Calculated properties

1. Ir thermal ALD on Ir(211) with Ir(CH<sub>2</sub>CHCH<sub>2</sub>)(CO)<sub>3</sub> as the precursor and O<sub>2</sub> as the co-reactant, doses: 10 Pa for 2 s then 100 Pa for 10 s, with 5 s purges: a mean-field microkinetic model on RPBE//rev-vdW-DF2 (worse than guessing on published processes) (remark: this model missed its lab check; every site acts as a step edge in the model; the precursor already loosens a ligand as it lands; the model has no sink for the precursor's carbon, so any that stays limits growth; crowding rests on a rough rule; etching, with solid C favoured; that may be false, as this functional puts deposition too far uphill; etching may be this functional's error) net Ir GPC at 200 °C -7.8 atoms/nm²